Ac2O2BrCl (#99) | LDA | calculated Eg 4.17 eV